B11 TiAu in P4/nmm | BLYP | density of states within about 0.2 eV of the Fermi energy 0.570 states/eV per atom | average Fermi velocity 4.116 10⁵ m/s
VNi5 in P4/mmm | r2SCAN+SOC | magnetic moment 0.47 μ_B/atom
SnIn2MgN4 in I-42m, No. 121 | PET-OMat-S (machine-learned potential) | lowest zone-centre optic mode frequency (negative when imaginary) 131.0 cm-1
strontium zinc oxide in R-3m, No. 166 | DFT (PBEsol) | CBM effective mass 0.52 m_e
Sn2NaAgI6 in R3, No. 146 | DFT (PBEsol) | θ_D from elastic constants 106.1 K
WZnN2 in P63/mmc, No. 194, under biaxial strain of -0.75% in the (10-10) plane | DFT (PBEsol) | V/N 9.7 Å³/atom
Ga5InBP7 in R3m, No. 160, at the lattice parameters of InGa5BAs7 | HSE12s | calculated direct gap E_g,dir 0.610 eV
AlIn2N2P in P3m1, No. 156 | PET-OMat-S (machine-learned potential) | G_Hill 38.03 GPa | aggregate Young's modulus Y (VRH) 101.0 GPa | elastic constant C11 147.5 GPa | elastic constant C12 69.35 GPa | elastic constant C13 64.47 GPa | elastic constant C33 196.0 GPa
MgSr5O6 in C2/m, No. 12, under biaxial strain of +2% in the (100) plane | HSE06+BSE | n_BSE(589 nm) 2.018
ZnBeS2 in Pmn21, No. 31 | DFT (PBEsol) | lowest zone-centre optic mode frequency (negative when imaginary) 86.12 cm-1 | average high-frequency dielectric constant 5.766 | lattice thermal conductivity at 300 K, averaged over x, y and z 20.82 W/m·K | κ_l,avg (300 K, no isotope scattering) 21.92 W/m·K | orientationally averaged refractive index in the long-wavelength limit 2.401
TaCuAg2Te4 in P-42m, No. 111 | r2SCAN+D3(BJ)-ATM | lowest zone-centre optic mode frequency (negative when imaginary) 38.73 cm-1 | average high-frequency dielectric constant 7.304 | orientationally averaged refractive index in the long-wavelength limit 2.703
cadmium gallium selenide in P-42m, No. 111 | HSE06 hybrid DFT | calculated bandgap 1.96 eV [measured: CdGa2Se4 (I-4): band gap 2.43 eV (single crystal, photoelectric measurements)]